First-principles data

Measurements on KBr (Fm-3m) find a band gap of 7.4 eV. Calculations on CsCl-type potassium bromide with GW (G0W0@PBE) yield a theoretical band gap of 6.5 eV.
Calculations on MgCdZn3O5 [Cm] with PBEsol yield a theoretical band gap of 0.7 eV.